Ru [P63/mmc], Si-F pair (Si on Ru's site and F off-centre on a vacant Ru site), 96-site supercell, 3.46 Å apart, on lattice sites 3.79 Å apart, sharing 2 host neighbours, F beside 3 Ru by RPBE on rescaled r²SCAN geometries (remark: the same calculation in r2SCAN missed its lab check on indium's pairs in Cu and Ag; may include binding to the vacancy beside F; the interaction reaches far, so further shells and periodic images may matter) => binding energy (positive if they attract) -0.023 eV